Simulation summary

[r²SCAN] MnSn2 (space group I4/mcm, No. 140): magnetic moment = 0.0 μB/atom
[Meep, on r2SCAN with the gap of HSE06] SrLa2O4 (space group Fd-3m): wire-grid polarizer extinction ratio at 193 nm = 17.7 dB, WGP transmittance at 193 nm = 35 %
[HSE] NS3Sc3 (space group Pnma, No. 62): calculated energy gap = 2.1 eV
[r2SCAN+rVV10] AgZnInTe3 (space group Cm): maximum phonon frequency ω_max at the Gamma point (no NAC) = 189 1/cm, ν (strongest IR line) = 172 1/cm, strongest IR peak intensity normalized to the sum of all IR intensities = 22 %, I_IR of the most intense line = 157 km/mol per formula unit, summed intensity of all IR-active modes per unit volume = 3.73 km/mol per Å³
[r²SCAN] Cs3S3Sb (space group P213, No. 198): high-frequency relative permittivity = 3.58
[Boltzmann equation in PET-OMat, on a structure that the potential relaxed and DFT didn't] half-Heusler PtSnTi (space group F-43m, No. 216), temperature: 300: average κ_L at 300 K (MLIP, BTE) = 17.56 W m-1 K-1, maximum directional lattice thermal conductivity κ_lat at T = 300 K (BTE with MLIP force constants) = 17.56 W m-1 K-1, smallest principal value of the MLIP-based BTE lattice thermal conductivity tensor at 300 K = 17.56 W m-1 K-1, max/min LTC anisotropy at 300 K (MLIP-BTE) = 1.00, κ_L,avg (300 K, isotopically pure, BTE, MLIP) = 18.06 W m-1 K-1, MLIP-BTE average phonon linewidth normalized by frequency at 300 K = 0.54 %
[r²SCAN] Cd2O4Si (space group Pnma, No. 62): formation energy from the elements = -2.0 eV per atom
[r2SCAN+rVV10] Na3MgHP2O8 (space group P-1): modulus of rigidity (G) = 48 GPa, Young's modulus = 121 GPa
[r²SCAN] MoTa2Ti(001) surface (space group Immm, No. 71): surface energy per unit area = 2.6 J/m2
[r²SCAN] CuHf3Si3(10-1) surface (space group C2/m, No. 12): work function Φ = 3.7 eV
[r2SCAN+rVV10] In2S3 (space group I41md, No. 109): max. k_t² = 1.5 %, largest d_33 over all crystal orientations = 5.82 pC/N, e_33,max = 0.19 C/m², largest thin-film transverse piezoelectric coefficient e31,f = 0.24 C/m², highest longitudinal piezoelectric g constant = 95.4 mV m/N, largest ratio of the squared effective piezoelectric coefficient e31,f to the absolute permittivity = 1.0 GPa
[r2SCAN+rVV10] Li2SiTe4Zn (space group I-4, No. 82): bulk modulus K = 32 GPa
[strained cells' stresses (r2SCAN)] BeTe2Zn (space group P-4m2, No. 115): longitudinal modulus M passed to AMSET = 97 GPa
[MPB, on r2SCAN with the gap of HSE06] Cd2O8Sn3 (space group P4332, No. 212): short-wavelength limit of anomalous group-velocity dispersion in a waveguide = 787 nm
[r²SCAN] rock-salt RbBr (space group Fm-3m): calculated density = 3.31 g cm⁻³, decomposition energy (negative if stable) = -310 meV/atom, E_coh = 3.03 eV per atom; vs observed: density 3.35 g/cm³ (face-centred cubic), cohesive energy 3.05 eV per atom
[HSE] BiMgO3 (space group R3, No. 146): calculated direct band gap = 2.63 eV
[r2SCAN, Reuss's bound at 300 K] AsCu3SSe3 (space group Cm, No. 8): B_R (300 K, r2SCAN) = 66.7 GPa
[r²SCAN] Co3Fe13 (space group Pm-3m, No. 221): modulus of rigidity (G) = 90 GPa, Young's modulus = 234 GPa
[r2SCAN+rVV10] Bi2MgNa (space group I4/mmm, No. 139): calculated density = 6.44 g cm⁻³, decomposition energy (negative if stable) = 125 meV/atom, E_coh = 2.27 eV per atom, DOS at E_F = 0.44 per eV per atom
[BSE on r2SCAN] huntite-type YGa3(BO3)4 (space group R32), element: O, site: O2: redshift of the first oxygen K-edge peak from the conduction band onset by the Bethe-Salpeter equation = 0.6 eV, linear dichroism at the O 1s absorption edge = 2.70 Mb
[Boltzmann equation in r2SCAN+rVV10] S3SbSc (space group P21/m, No. 11): proportion of κ_L due to wave-like phonon tunnelling at 300 K (Boltzmann equation, r2SCAN) = 3.67 %, κ_ph anisotropy ratio (max/min, 300 K, r2SCAN-BTE) = 6.67, smallest principal value of the lattice thermal conductivity tensor at 300 K from the Boltzmann transport equation with r²SCAN = 1.31 W m-1 K-1, mean relative spectral width of the phonon modes at 300 K from Boltzmann transport theory at the r²SCAN level = 1.67 %, average lattice thermal conductivity at 300 K (r2SCAN+rVV10) = 5.22 W m-1 K-1
[r²SCAN] ScZr2Bi (space group Cmcm): calculated density = 7.43 g cm⁻³, decomposition energy (negative if stable) = -25 meV/atom, E_coh = 4.88 eV per atom, DOS at E_F = 0.92 per eV per atom
[r2SCAN+rVV10] InS3Sc (space group Cmc21, No. 36): lattice thermal conductivity along the a axis at 300 K from the Boltzmann transport equation with r2SCAN = 8.15 W m-1 K-1, κ_ph(300 K) parallel to b from the Peierls–Boltzmann equation at the r²SCAN level = 1.40 W m-1 K-1, r2SCAN BTE lattice thermal conductivity along c at 300 K = 5.92 W m-1 K-1, cutoff MFP giving half of the total lattice thermal conductivity at 300 K by the BTE with the r2SCAN meta-GGA = 59.0 nm, isotopically pure average lattice thermal conductivity at 300 K (r2SCAN, BTE) = 5.17 W m-1 K-1, 4-phonon to total scattering rate ratio for heat-carrying modes (phonon BTE, r2SCAN, 300 K) = 12.0 %
[r²SCAN] Ba2LuO4 (space group I4/mmm, No. 139): calculated density = 6.96 g cm⁻³, decomposition energy (negative if stable) = 48 meV/atom, E_coh = 5.81 eV per atom, DOS at E_F = 0.61 per eV per atom